Q: What does HISS give for Ge_3≡Ge• + Cl near the Al<sub>2</sub>O<sub>3</sub>/Ge(001) interface (interface 2 (lower Ge(001) face in contact with Al<sub>2</sub>O<sub>3</sub>), 0.5 Å into the Ge) (remark: one site in one model; the site was built around H, so may be tight; a lower structure may be missing; not checked against measurements)?
A: The binding energy of Cl relative to a free Cl atom (positive if bound), charge state 0 before and after binding is 2.66 eV, the binding energy relative to an isolated Cl atom with the Fermi level at the Ge valence band maximum (positive = bound) is 2.66 eV, the E<sub>bind</sub> (isolated Cl atom reference, E<sub>F</sub> = E<sub>V</sub> + E<sub>g</sub>/2 of Ge, > 0 if bound) is 2.56 eV and the Cl detachment energy to a free atom (electron chemical potential at the Ge conduction band bottom, positive if bound) is 2.10 eV.